Si vacancy defect near the (111) Si/SiO2 interface, 3.8 Å on the Si side of interface 2, site bonded to 4 Si atoms by HSE06 (remark: one site in one model; this method missed its lab check) -> A_iso(29Si) of the atom with the highest spin population, q = +1 -205.9 MHz
C_i near the SiO2/4H-SiC(1-100) interface, 0.9 Å into the 4H-SiC from interface 1, bonded to 3 C at charge +2, bonded to 3 C + 1 Si at charge -2 by HSE06 (remark: one site in one model; the defect moves or rebonds away from this site; this method missed its lab check) -> A_iso(29Si) of the atom with the highest spin population, q = +1 -995.3 MHz
O vacancy near the amorphous ZrO2/amorphous SiO2 interface, 2.7 Å deep in the a-SiO2 layer measured from interface 2, bonded to 2 Si by HSE06 (remark: one site in one model; this method missed its lab check) -> A_iso(29Si) of the atom with the highest spin population, q = +1 -1120.5 MHz
Si2N2O/Si(001) interface, Si dangling bond (backed by three Si, a centre of the Pb family) with N in place of the Si near the interface, in the silicon, 0.9 Å away from interface 1 by HSE06 (remark: one site in one model; this method missed its lab check) -> A_iso(29Si) of the atom with the highest spin population, q = -1 -300.8 MHz